We ran PBEsol+DMFT on trigonal dimolybdenum nitride (P-31m) (using the Ta2N cell parameters) and found that its maximum dynamically screened moment of a d shell in the paramagnetic state is 0.114 Bohr magnetons, its instantaneous d-shell moment (maximum over sites) is 1.782 Bohr magnetons and its mass enhancement m*/m is 1.158.
We ran r²SCAN on orthorhombic Hf3TiCN3 (Immm) and found that its DOS within ~0.2 eV of EF is 0.293 states/eV per atom.